At the optB88-vdW//rev-vdW-DF2 level, the CH3C(O)2CHC(CH2)O* + O* → CH3C(O)2CC(CH2)O* + OH* step on the (111) surface of Mo (remark: not checked against measurements) shows a surface reaction energy ΔE, each adsorbate in its own cell of 0.62 eV.
At the optB88-vdW//rev-vdW-DF2 level, the surface reaction AlCl3I* → AlCl2I* + Cl* over η2-CuAl(001) (Al/Cu termination, b < c < a setting) (remark: this method puts whole depositions too far uphill) shows a surface reaction energy ΔE, each adsorbate in its own cell of -0.24 eV.
According to optB88-vdW//rev-vdW-DF2, the reaction CoCl* → Co* + Cl* on Co/Si-terminated CoSi2(110) (remark: this method puts whole depositions too far uphill) has a surface reaction energy ΔE, each adsorbate in its own cell of -0.54 eV.
According to optB88-vdW//rev-vdW-DF2, the reaction H2O* + O* → 2 OH* on Ru/Si-terminated CsCl-type RuSi(110) precovered with 14.4 Si per nm² (0.97 nm² cell) (remark: not checked against measurements; the surface itself rearranges; an adsorbed state may be short-lived) has a surface reaction energy ΔE, each adsorbate in its own cell of -0.17 eV.
According to RPBE//rev-vdW-DF2, the reaction MoCpN* + H* → MoN* + CpH* on Mo/N-terminated β-Mo2N(001) (remark: this method puts whole depositions too far uphill) has a surface reaction energy ΔE, each adsorbate in its own cell of 0.98 eV.
At the r²SCAN+rVV10 level, the reaction F* + H* → HF(g) (recombinative desorption) at the two atoms of one dimer (Si-F and Si-H) on otherwise clean Si(001)-2×1 (2.36 nm² cell) (remark: not checked against measurements) shows a ΔE_rxn (separated products) of 3.11 eV.
At the optB88-vdW//rev-vdW-DF2 level, Si3H8* → SiH3SiHSiH3* + H* over Si-terminated NbSi2(10-12) in the presence of 7.8 CH3 per nm² (slab area 1.53 × 10⁻¹⁴ cm² per cell) (remark: not checked against measurements; the surface itself rearranges; it may split as it lands; the layer rearranges into a higher form than its reference, and a lower one may exist; an adsorbed state may be short-lived; may include a further rebuilding of the surface) shows a surface reaction energy ΔE, each adsorbate in its own cell of 0.67 eV.
According to RPBE//r²SCAN+rVV10, the etch step (*O)Si(CH3)3 + HF(g) + NH3(g) → *OH + NH3(g) + SiF(CH3)3(g) (HF breaking the last Si-O back bond, with NH3 as the proton's relay) on tetragonal α-cristobalite SiO2(101) slab covered by 2.4 OSi(CH3)3 and 2.4 OH per nm² (periodic surface cell, 1.63 nm² in area) (remark: not checked against measurements) has a ΔEr from isolated reactants to desorbed products of -1.57 eV, an E(adsorbed products) − E(separated reactants) of -1.59 eV and a desorption energy of the two gaseous products together of 0.02 eV.
At the RPBE//r²SCAN+rVV10 level, the reaction GaCl3(g) → GaCl2* + Cl* (dissociative adsorption; GaCl2 goes to the As atom and Cl to the Al atom) at two bonded surface atoms (bare Al and bare As) on clean (110)-oriented AlAs surface (simulation box cross-sectional area: 1.36 nm2) (remark: not checked against measurements; other bonds change too) shows a final-state energy referenced to the separated reactants of -1.19 eV.
According to rev-vdW-DF2, the reaction Mo((CH3)3CN)2* → Mo(CH3C(CH2)(CH3)N)((CH3)3CN)* + H* on Si-terminated Mo5Si3(110) (remark: this method puts whole depositions too far uphill) has a surface reaction energy ΔE, each adsorbate in its own cell of -0.61 eV.
According to RPBE//rev-vdW-DF2, the dissociation of adsorbed HCOOH into adsorbed COOH and H on Ru(0001) with 1.9 preadsorbed Cp ligands per nm² (slab area 1.59 × 10⁻¹⁴ cm² per cell) (remark: not checked against measurements) has a surface reaction energy ΔE, each adsorbate in its own cell of -0.70 eV.
According to ωB97M-V//r²SCAN+rVV10, the ligand transfer F* + Al(C2H5)3 → C2H5* + AlF(C2H5)2, which hands C2H5 to a top Al atom (originally bonded to 3 O and 3 F) on fluorinated (0001)-oriented alpha-phase Al2O3, fluorine areal density 15.3×10¹⁴ cm⁻² (periodic surface cell, 1.37 nm² in area) (remark: not checked against measurements; a surface atom is also pulled from its site) has an E(adsorbed products) − E(separated reactants) of 0.14 eV.
At the optB88-vdW//rev-vdW-DF2 level, the IrF2* + H* → IrF* + HF* step on the (100) surface of Ir (remark: this method puts whole depositions too far uphill) shows a surface reaction energy ΔE, each adsorbate in its own cell of -0.20 eV.
At the RPBE//r²SCAN+rVV10 level, the etch step (*Ge)3GeBr + Br2(g) → (*Ge)2GeBr2 + *GeBr (Br2 breaking the Ge-Ge back bond) on Ge(111), with one Br on each top Ge atom (1.25 nm² cell) (remark: not checked against measurements; other bonds change too) shows a relative energy of the product (separated reactants = 0) of 0.17 eV.
At the RPBE//rev-vdW-DF2 level, Ta(CH3O)5(a) + H(a) → Ta(CH3O)4(a) + CH3OH(a) on an ε-TaN(10-11) slab terminated by N atoms (remark: this method puts whole depositions too far uphill) shows a surface reaction energy ΔE, each adsorbate in its own cell of 0.36 eV.
At the r²SCAN+rVV10//rev-vdW-DF2 level, SiH3Cl* → SiH3* + Cl* on the Si-terminated tetragonal WSi2(112) surface with 4.0 N(CH3)2/nm² preadsorbed (slab area 1.24 × 10⁻¹⁴ cm² per cell) (remark: not checked against measurements) shows a surface reaction energy ΔE, each adsorbate in its own cell of -0.89 eV.
At the r²SCAN+rVV10 level, the etch step *RuF2 + *F → RuF3(g) (the Ru is an adatom, and takes F from the terrace) on (110) surface of RuAl with 4.0 terrace F per nm² (periodic surface cell, 1.00 nm² in area) (remark: not checked against measurements; a structure isn't fully relaxed; r2SCAN+rVV10's magnetism here may be an artefact; the open-shell product is less sure) shows a reaction energy including product desorption of 5.42 eV and a desorption energy of the gas-phase product from its most stable adsorbed configuration found of 5.20 eV.
According to RPBE//r²SCAN+rVV10, the etch step (*C)3Si• + CF3I(g) → (*C)3SiI + CF3(g) (the dangling bond taking I from CF3I) on 4H-SiC(0001), with one H on each top Si atom (0.98 nm² cell) (remark: not checked against measurements; on the hexagonally stacked one of this polytype's two terraces) has a relative energy of the separated products (separated reactants = 0) of -0.52 eV, a final-state energy relative to the separated reactants (products still adsorbed) of -0.51 eV and a desorption energy E_des of the volatile product of -0.01 eV.
At the rev-vdW-DF2 level, the reaction W(CH3)6* → W(CH2)(CH3)5* + H* on W(110) (remark: this method puts whole depositions too far uphill) shows a surface reaction energy ΔE, each adsorbate in its own cell of -3.23 eV.
According to optB88-vdW//rev-vdW-DF2, Pt(acac)2 + O → Pt(acac) + CH3C(O)2CHC(CH3)O, all adsorbed on Pt(111) (acac: acetylacetonate) (remark: this method puts whole depositions too far uphill) has a surface reaction energy ΔE, each adsorbate in its own cell of 0.79 eV.
According to r²SCAN+rVV10//rev-vdW-DF2, the reaction Hf(CH3)(NH3)Cp2* → Hf(NH3)Cp2* + CH3* on Hf/N-terminated HfN(100) (remark: this method puts whole depositions too far uphill) has a surface reaction energy ΔE, each adsorbate in its own cell of -1.61 eV.
At the PBE0-D3(BJ) on r²SCAN+rVV10 geometries level, the reaction In-O + HCl → In-Cl + H-O of one molecule with one In-O bond in InGaZnO4 (amorphous) (for one 2.12 Å bond chosen for a low-energy transition state, attacked In bonded to 6 O, leaving O bonded to 1 Zn and 2 In at 116° and 138° to that bond) (remark: the same calculation in r2SCAN+rVV10 missed its lab check on reaction energies; a learned potential made the glass; other bonds change too; the search is unsure in glasses with a metal; the molecule falls apart with no barrier) shows a reaction energy relative to the gas-phase molecule and the pristine glass (negative = exothermic) of -0.49 eV.
According to r²SCAN+rVV10//rev-vdW-DF2, the elementary step Rh(cod)(ads) → Rh(cyclo[CH2CH2CHCHCH2CHCHCH])(ads) + H(ads) on Rh(100) (cod: 1,5-cyclooctadiene) (remark: this method puts whole depositions too far uphill) has a surface reaction energy ΔE, each adsorbate in its own cell of -0.15 eV.
According to PBE0-D3(BJ) on r²SCAN+rVV10 geometries, the reaction Mg-O + HF → Mg-F + H-O of one molecule with one Mg-O bond in CaMgSi2O6 (amorphous) (at one 2 Å bond picked for a low transition state, with the attacked Mg bonded to 5 O, and the leaving O to 1 Si, 2 Mg and 1 Ca at angles of 93°, 113° and 118° to the bond) (remark: the same calculation in r2SCAN+rVV10 missed its lab check on reaction energies; a learned potential made the glass; other bonds change too; the search is unsure in glasses with a metal; the molecule splits at another bond first; the attacked bond doesn't fully break) has a reaction energy relative to the gas-phase molecule and the pristine glass (negative = exothermic) of -1.36 eV.
According to r²SCAN on r²SCAN+rVV10 geometries, the reaction Y-O + H2 → Y-H + H-O of one molecule with one Y-O bond in Y2O3 (amorphous) (at one representative 2.49 Å Y–O bond, attacked Y coordinated by 5 O, leaving O by 4 Y at 102°, 114° and 115° to that bond) (remark: the same calculation in r2SCAN+rVV10 missed its lab check on reaction energies; a learned potential made the glass; other bonds change too; the search is unsure in glasses with a metal; the molecule falls apart with no barrier) has a reaction energy relative to the gas-phase molecule and the pristine glass (negative = exothermic) of 0.91 eV.
According to RPBE//rev-vdW-DF2, the reaction Al(N(CH3)2)(Cp)* → Al(N(CH3)2)* + (Cp)* on Al-terminated NiAl(100) (remark: this method puts whole depositions too far uphill; an adsorbate's ring lies on the surface, and has nearly left its metal) has a surface reaction energy ΔE, each adsorbate in its own cell of -0.61 eV.
According to r²SCAN+rVV10, the reaction GaCl3(g) + NH2* → NH(GaCl2)* + HCl(g) (exchange with a surface group; the two bonds swap partners) at a surface In atom on H-terminated InN(0001) apart from the reaction site (H on 3 of every 4 surface atoms, including a neighbouring In, 1.30 nm² slab cell) (remark: not checked against measurements; other bonds change too; the surface rearranged as it relaxed) has a reaction energy after desorption of the gaseous product, relative to the separated reactants of -0.23 eV, a reaction energy excluding product desorption (separated reactants to adsorbed products) of -0.47 eV and a desorption energy E_des (gaseous product) of 0.24 eV.
At the RPBE//rev-vdW-DF2 level, the reaction Ti(CH3CH(CH3)O)3* → Ti(CH3CH(CH3)O)2* + CH3CH(CH3)O* on Si/Ti-terminated Ti5Si3(0001) (remark: this method puts whole depositions too far uphill; the program warned about an electronic state) shows a surface reaction energy ΔE, each adsorbate in its own cell of -0.55 eV.
At the optB88-vdW//rev-vdW-DF2 level, the reaction AlH(iPr-amd)* → AlH* + iPr-amd* on Co(0001) (iPr-amd: N,N'-diisopropylacetamidinate) (remark: this method puts whole depositions too far uphill) shows a surface reaction energy ΔE, each adsorbate in its own cell of -0.02 eV.
According to r²SCAN+rVV10, the reaction S-S + HCl → S-Cl + H-S of one molecule with one S-S bond in GeS2 (amorphous) (at one typical 2.06 Å bond, attacked S bonded to 1 S and 1 Ge, leaving S bonded to 1 S and 1 Ge at 95° to the bond) (remark: this method missed its lab check on reaction energies; a learned potential made the glass) has a reaction energy relative to the gas-phase molecule and the pristine glass (negative = exothermic) of 0.38 eV.
According to r²SCAN+rVV10//rev-vdW-DF2, the reaction Al(C2H5)2(dmap)* → Al(C2H5)(dmap)* + C2H5* on Al/Cu-terminated θ-CuAl2(101) (dmap: 1-dimethylamino-2-propoxide) (remark: this method puts whole depositions too far uphill) has a surface reaction energy ΔE, each adsorbate in its own cell of -0.70 eV.
At the rev-vdW-DF2 level, CH3N_ads → CH3_ads + N_ads on aluminum-terminated Ni2Al3(10-11) (remark: not checked against measurements) shows a surface reaction energy ΔE, each adsorbate in its own cell of -1.14 eV.